First-principles data

With r²SCAN, we obtain for Li6SbAs [P4/mmm] a mixing energy relative to Li3Sb and Li3As in the Fm-3m structure of 12.09 meV per atom.